Calculated properties

crystal; space group; case; functional; remark; result
quartz (SiO2); P3221; Os substitutional on Si, overall spin moment 2 μB when the defect charge is 0, 3 μB when it is -1, metastable arrangement when it is 0; hybrid DFT (HSE06); "a lower electronic state was found; such values missed their lab check"; 0 K emission peak width (FWHM) for capture of a CBM electron by the 0 charge state 0.64 eV
NbP; I41md; self-supporting film (orientation (112), thickness 0.66 nm), [1-10] transport at 300 K, 6 atomic planes, top and bottom surfaces differ, upper one terminated by Nb; DFT (r2SCAN); "not checked against measurements; magnetic here, unlike the bulk, perhaps spuriously; functionals differ widely on its moments"; "ballistic conductance per unit width 1.21 G₀/nm; ballistic conductance per unit area 0.143 ×10¹⁵ S/m²; bulk-normalized ballistic conductance per area 2.16; σ/σ_bulk (same constant τ) 0.730; G↑/(G↑ + G↓) in the ballistic limit (↑ = majority spin) 62 %"
Pd2LuGe; Pnma; r2SCAN-optimized geometry, lattice parameters a > b > c; r2SCAN with spin–orbit coupling + Boltzmann transport with a constant mean free path; the same calculation in r2SCAN missed its lab check; "apparent carrier conc. n_Hall at 295 K (from magnitude of avg. R_H) 1.18 ×10²² cm⁻³; ratio of Hall mobility to mean free path (in nm) at 295 K 1.62 cm2/V·s"
an O vacancy in amorphous InGaZnO4 (cooled at 270 K/ps); -; 168-atom sample no. 4; HISS; "a learned potential made the glass; not checked against measurements"; CTL (+2/0) depth from the CBM, most stable site at each charge -0.16 eV
B-Nb2O5; C2/c; Ga on Nb's site, with the pure elements as reservoirs; r2SCAN with HSE06 band edges; not checked against measurements; "energy of defect formation with the Fermi level at the gap centre 5.78 eV; most stable charge state with the Fermi level at midgap -2 e"
hydroxyl-terminated α-Al2O3(0001), 15.3 bridging OH per nm²; -; reaction O-H* + SiH2(NHtBu)2 → O-SiH2(NHtBu)* + tBuNH2 (first ligand exchange), 1.37 nm² supercell; RPBE//r2SCAN+rVV10; "r2SCAN+rVV10 missed its lab check on barriers; a higher saddle may lie on the way"; "transition-state energy relative to the adsorbed state 1.25 eV; E_TS relative to separated reactants 1.69 eV; E_a,rev (from adsorbed products) 1.57 eV; overall kinetic barrier for reaction and desorption (largest cumulative climb between any state and a later one) 1.69 eV"
*RuO2 → *RuO + *O on Ru(0001) predosed with carbon to 3.9 atoms nm⁻²; -; supercell area of 1.02 nm²; rev-vdW-DF2; "this method puts whole depositions too far uphill; the layer rearranges into a higher form than its reference, and a lower one may exist; the search may have missed a lower arrangement of the layer"; reaction energy with each species adsorbed separately -0.08 eV
m-HfO2; -; N substitutional on O, charge 0, spin 1/2, on the O site with 3 Hf at a mean 2.08 Å, about C1 symmetry, nucleus: Hf with 6 O at 2.04 to 2.23 Å and 1 N at 2.10 Å, 2.1 Å from the atom with the most spin; hybrid DFT (HSE06); "this charge is never the stable one; the isotropic part lacks core polarization"; "A_iso(¹⁷⁷Hf) -24.1 MHz; b(¹⁷⁷Hf) in A∥ = a + 2b 0.87 MHz"
intermediate in the aqueous cleavage of the Ge-N bond of Ge(OH)3-NHGeH3 (a cluster model of germanium oxynitride) by HF; -; "3 further explicit waters, etchant at 1 mol/L, associative path; at this point: adduct"; ωB97M-V/SMD//B3LYP-D4; -; "Wiberg bond index of the Ge–N bond to the leaving group 0.52; partial charge on the central Ge from IAO population analysis 1.74 e; IAO charge on the leaving N -0.86 e; WBI of the newly formed Ge–F bond 0.49"
a 2-atom Ir cluster on Ag(111); -; unreacted with the surface; RPBE; the same calculation in r2SCAN+rVV10 missed its lab check; energy of the heaped or upright form less the flat-lying form 1.13 eV
Σ35 (513)[11-2] symmetric tilt grain boundary in diamond-cubic Si; -; -; DFT (PBEsol); from thin grains and few k-points, so it can be tenths of an eV off; "highest occupied state energy referenced to the bulk valence-band maximum -0.04 eV; lowest unoccupied level minus the bulk CBM 0.21 eV"
4H-SiC; -; vanadium substitutional on C, polytype 4H, site C(k), defect charge +3, V relaxed off-site (akin to interstitial + adjacent vacancy), scattering by free carriers excluded, direction-averaged; HSE06 (partly with r2SCAN force constants) + T-matrix and Boltzmann transport; "the same calculation in r2SCAN missed its lab check on dopants that give free carriers; the defect's scattering is probably a little low; from a small supercell, whose images affect the defect strongly"; "defect concentration for a 10% reduction in lattice thermal conductivity at room temperature 1.6e+18 cm⁻³; defect concentration for a 50% reduction in lattice thermal conductivity at room temperature 2.9e+19 cm⁻³"